Crystal & System & Theory & Remark & Calculated first moment of the majority-spin Ti d-derived in-gap band, measured from the VBM [eV] & Calculated E$_d$,min − E$_V$ for the majority-spin Ti d level in the gap [eV] & Calculated top of the majority-spin-channel Ti d defect band in the gap, referenced to the VBM [eV] & Occupancy of the majority-spin in-gap Ti d level [%] & Share on Ti of the majority-spin Ti d level in the gap [%] \\
\hline
heavily Ti-doped α-Ga$_2$O$_3$ (R-3c), [Ti] = 6.5×10²⁰ cm⁻³ (1.56% of Ga sites) & periodic array of neutral dopants, undoped r2SCAN lattice, site symmetry 1, no SOC & LAK on r2SCAN geometries & not checked against measurements; another form is close in energy, and other methods may prefer it & 3.83 & 3.83 & 3.83 & 100 & 88 \\